Computed values

We ran LDA on a Pb_Ga center in ordered Ga0.25Al0.75N (P-42m) (1-in-4 doping, with -3% equibiaxial strain parallel to (001)) (remark: doubtful: it includes the strain energy of another functional's geometry) and found that its substitution energy is 5.17 eV.